DFT results

| formula | space group | system | method | remark | relaxed cleavage energy (sum over both faces) [J m-2] |
|---|---|---|---|---|---|
| Co (cobalt) | P6$_{3}$/mmc | (0001) cleavage through a layer of substitutional Ge on Co sites, Ge areal density 4.78 nm⁻², i.e. 1 per 4 in-plane primitive cells, uncharged cell, interlayer spacing 1.98 Å at the cut | r²SCAN on rescaled PBEsol geometries | not checked against measurements | 3.49 |
| Cu (copper) | Fm$\bar{3}$m | (111) cleavage through a layer of substitutional Mn on Cu sites, Mn areal density 4.52 nm⁻², i.e. 1 per 4 in-plane primitive cells, uncharged cell, interlayer spacing 2.06 Å at the cut | r²SCAN+rVV10 on r²SCAN geometries | not checked against measurements | 3.56 |